trigonal palladium dioxide (P-3m1), temperature: 300 by Boltzmann equation in r²SCAN+rVV10 => r2SCAN BTE lattice thermal conductivity at 300 K, averaged over x, y and z 213.11 W m⁻¹ K⁻¹, κ_lat along the lowest-conductivity axis (T = 300 K, BTE, r²SCAN) 6.35 W m⁻¹ K⁻¹, off-diagonal fraction κOD/κL at 300 K (BTE, r2SCAN) 0.0 %
rhombohedral Ca6PbSBr6Cl6 (R-3), temperature: 300 by Boltzmann equation in r²SCAN => r2SCAN BTE lattice thermal conductivity at 300 K, averaged over x, y and z 0.83 W m⁻¹ K⁻¹